DFT (PBEsol) run on α-quartz SiO2 (space group P3121), +2% biaxial strain in the (0001) plane (remark: doubtful) finished: hole mass (harmonic mean over directions) = 3.434 m_e